First-principles data

Within r2SCAN+U, ludwigite-type Ni2GaO2(BO3) is found to have a theoretical lowest direct bandgap of 3.61 eV.

Within DFT-HSE06, Cd2AsBr in I-42d is found to have a theoretical lowest direct bandgap of 1.46 eV and a theoretical SOC-corrected band gap of 1.36 eV.

Within DFT-HSE06, ordered CdSe0.2S0.8 in R3m is found to have a theoretical lowest direct bandgap of 1.68 eV and a theoretical SOC-corrected band gap of 1.56 eV.

Cu2GaBSe4 in I-4 was studied in DFT-r2SCAN, where its theoretical lowest direct bandgap equals 1.29 eV.

In5P3S3 in Pmm2 was studied in DFT-HSE06, where its theoretical lowest direct bandgap equals 1.73 eV and its theoretical SOC-corrected band gap equals 1.73 eV.

Within DFT-HSE06, wurtsalt ZnZrN2 in P3m1 is found to have a theoretical lowest direct bandgap of 3.94 eV.

ErYAl2O6 in Pmc21 was studied in DFT-HSE06 (remark: 4f levels left out), where its theoretical lowest direct bandgap equals 7.58 eV and its theoretical SOC-corrected band gap equals 7.49 eV.

Ba2Cu2O3 in C2/m was studied in DFT-HSE06, where its theoretical lowest direct bandgap equals 3.63 eV.

MgIn2GeN4 in I-42m was studied in DFT-HSE06, where its theoretical lowest direct bandgap equals 1.95 eV and its theoretical SOC-corrected band gap equals 1.94 eV.

BaSb2O6 in P-31m was studied in DFT-HSE06, where its theoretical lowest direct bandgap equals 4.94 eV and its theoretical SOC-corrected band gap equals 4.83 eV.

Mg2Sn2Sb3N in C2 was studied in DFT-r2SCAN, where its theoretical lowest direct bandgap equals 0.20 eV and its theoretical SOC-corrected band gap equals 0.05 eV.

Within r2SCAN+rVV10, CaI2·2H2O in C2/m is found to have a theoretical lowest direct bandgap of 4.64 eV.

Within DFT-HSE06, AsTeSe2 in P1 is found to have a theoretical lowest direct bandgap of 1.58 eV.

Within DFT-HSE06, ScAlCO in P63mc is found to have a theoretical lowest direct bandgap of 3.45 eV.

MgSc2O4 in Pnma was studied in DFT-r2SCAN, where its theoretical lowest direct bandgap equals 4.59 eV.

pyrochlore Y2Hf2O7 in Fd-3m was studied in DFT-HSE06, where its theoretical lowest direct bandgap equals 4.80 eV and its theoretical SOC-corrected band gap equals 4.72 eV.